CaAl2Si2 (P-3m1) by PBE+D3 => density of states within about 0.4 eV of the Fermi level 0.134 states/eV per atom
HfOTe (P3m1) by r²SCAN+rVV10 (remark: doubtful: the average over energy may be far from the value at the Fermi level itself, and can even change the other way) => density of states within about 0.4 eV of the Fermi level 0.328 states/eV per atom
Fe2Ni (I4/mmm), neutral Fe vacancy, under -0.5% of biaxial strain in the (001) plane, 27-atom cell by r²SCAN+rVV10 => density of states within about 0.4 eV of the Fermi level 0.612 states/eV per atom, spin polarisation near the Fermi level -55.79 %, net spin moment of the cell 51.26 μB, largest spin moment on one atom 2.837 μB
NbMoSe4 (P-6m2), point defect Te_Se (next to 3 Nb), 1 of 16 replaced by r²SCAN+rVV10 => density of states within about 0.4 eV of the Fermi level 0.377 states/eV per atom
pyrite-type rhodium ditelluride by SCAN => density of states within about 0.4 eV of the Fermi level 0.618 states/eV per atom
D023 zirconium trialuminide, point defect Hg_Al (site 3 of 3), with 4.17% mercury by DFT (PBE) => density of states within about 0.4 eV of the Fermi level 0.276 states/eV per atom
ScIrAs (P-62m) by vdW-DF-cx => density of states within about 0.4 eV of the Fermi level 0.506 states/eV per atom
MgAu2Al (P63/mmc) by DFT (PBE) => density of states within about 0.4 eV of the Fermi level 0.228 states/eV per atom